{"compound": "aluminum orthoarsenate (AlAsO₄)", "space_group": "I4̄", "observed": "AlAsO4 (P3121): density 3.25 g/cm³", "method": "r2SCAN", "theoretical density [g/cm³]": 2.806, "mean nearest-neighbour distance [Å]": 1.693, "unit-cell edge length a [Å]": 5.093, "length of lattice vector c [Å]": 7.570, "avg. NN distance at the As site (4 neighbors) [Å]": 1.682}